r2SCAN+rVV10//rev-vdW-DF2 gives the splitting of surface-bound SiH3N(CH3)2 into surface-bound SiH2N(CH3)2 and H on the Co/Si-terminated (100) face of CoSi already carrying 8.5 adsorbed chlorine atoms per square nanometer (1.17 nm² cell) (remark: the same calculation in rev-vdW-DF2 missed its lab check on clean surfaces' barriers; the surface itself rearranges; the energy of spin polarization is rev-vdW-DF2's; the layer rearranges into a higher form than its reference, and a lower one may exist; the slab's lower magnetic state isn't used; it binds differently on the clean surface) a change in transition-state energy from the clean surface, with both energies relative to the gas of 2.46 eV.
r2SCAN+rVV10//rev-vdW-DF2 gives the reaction Ir(EtCp)(CO)2* → Ir(EtCp)(CO)* + CO* on Ir(111) precovered with 7.4 O per nm² (1.61 nm² cell) (remark: the same calculation in rev-vdW-DF2 missed its lab check on clean surfaces' barriers; the saddle has no imaginary mode on a rigid slab; it binds differently on the clean surface) a change in transition-state energy from the clean surface, with both energies relative to the gas of 1.94 eV.
RPBE//rev-vdW-DF2 predicts that the reaction CH3OH* → CH2OH* + H* on Ru(0001) precovered with 1.3 DMBD per nm² (1.59 nm² cell, dmbd: 2,3-dimethylbutadiene) (remark: the clean surface's cell may differ in width) has a change in transition-state energy from the clean surface, with both energies relative to the gas of 0.21 eV.
rev-vdW-DF2 predicts that the reaction MoOF4* + H* → MoOF3* + HF* on Mo(110) precovered with 10.7 H per nm² (1.12 nm² cell) (remark: this method missed its lab check on clean surfaces' barriers; the barrier may be too high, as the path starts above the reactants' lowest state; the clean surface's value is doubtful; the barrier may be too low, as DFT didn't follow the whole path) has a change in transition-state energy from the clean surface, with both energies relative to the gas of 0.92 eV.
r2SCAN+rVV10//rev-vdW-DF2 predicts that the reaction Ni(tmeda)Cl2* → Ni(tmeda)Cl* + Cl* on Ni/Si-terminated NiSi(111) precovered with 2.6 N(CH3)2 per nm² (1.54 nm² cell, tmeda: tetramethylethylenediamine) (remark: the same calculation in rev-vdW-DF2 missed its lab check on clean surfaces' barriers; the barrier may be too high, as the path starts above the reactants' lowest state; may be bound too weakly, as this method favours another spin; it binds differently on the clean surface) has a change in transition-state energy from the clean surface, with both energies relative to the gas of 1.87 eV.
optB88-vdW//rev-vdW-DF2 gives the reaction Rh(EtCp)(chd)* → Rh(cyclo[C(CHCH3)CHCHCHCH])(chd)* + H* on Rh(211) precovered with 7.3 CO per nm² (1.78 nm² cell, chd: 1,3-cyclohexadiene) (remark: the same calculation in rev-vdW-DF2 missed its lab check on clean surfaces' barriers; it binds differently on the clean surface) a change in transition-state energy from the clean surface, with both energies relative to the gas of 0.71 eV.
optB88-vdW//rev-vdW-DF2 predicts that the elementary step SiH3CH3* → SiH2CH3* + H* on the Si-terminated (111) surface of CoSi2 at a preadsorbed Si coverage of 16.1 nm⁻² (1.12 nm² cell) (remark: the same calculation in rev-vdW-DF2 missed its lab check on clean surfaces' barriers; it binds differently on the clean surface) has a change in transition-state energy from the clean surface, with both energies relative to the gas of 0.20 eV.
optB88-vdW//rev-vdW-DF2 gives the reaction Cu(hfac)(vtms)* → Cu(CF3C(O)CC(CF3)O)(vtms)* + H* on Al-terminated θ-CuAl2(001) precovered with 21.9 Cu per nm² (1.83 nm² cell, hfac: hexafluoroacetylacetonate, vtms: vinyltrimethylsilane, SiC5H12) (remark: the same calculation in rev-vdW-DF2 missed its lab check on clean surfaces' barriers; the surface itself rearranges; counts from the reactant's rearranged layer; the top may be too high, as its layer is in a higher form than the reactant's; the layer is metastable; the clean surface was searched harder than the layer; it binds differently on the clean surface) a change in transition-state energy from the clean surface, with both energies relative to the gas of 1.52 eV.
rev-vdW-DF2 gives the reaction NiCp(NO)* → Ni(Cp)* + NO* on Si-terminated NiSi2(111) precovered with 7.8 H per nm² (1.15 nm² cell) (remark: this method missed its lab check on clean surfaces' barriers; the layer rearranges into a higher form than its reference, and a lower one may exist; it binds differently on the clean surface) a change in transition-state energy from the clean surface, with both energies relative to the gas of 1.14 eV.
RPBE//rev-vdW-DF2 predicts that SiH2I2(a) → SiHI2(a) + H(a) on Si-terminated Mo3Si(110) predosed to a coverage of 7.4 Br atoms/nm² (1.35 nm² cell) (remark: the layer rearranges into a higher form than its reference, and a lower one may exist; only an estimate, as no saddle converged; it binds differently on the clean surface) has a change in transition-state energy from the clean surface, with both energies relative to the gas of 3.15 eV.
RPBE//rev-vdW-DF2 predicts that H transfer to the surface (Si2H6* → SiH3SiH2* + H*) on the Si-terminated (112) slab of tetragonal WSi2 with a preadsorbed O layer of 12.9 atoms nm⁻² (1.24 nm² cell) (remark: the surface itself rearranges; may include a further rebuilding of the surface; it binds differently on the clean surface) has a change in transition-state energy from the clean surface, with both energies relative to the gas of 0.94 eV.
rev-vdW-DF2 gives the reaction Al(CH3)3* → Al(CH3)2* + CH3* on Al-terminated RuAl(100) precovered with 2.5 Me-amd per nm² (1.61 nm² cell, Me-amd: N,N'-dimethylacetamidinate) (remark: this method missed its lab check on clean surfaces' barriers; the layer rearranges into a higher form than its reference, and a lower one may exist; the clean surface's cell may differ in width) a change in transition-state energy from the clean surface, with both energies relative to the gas of 0.49 eV.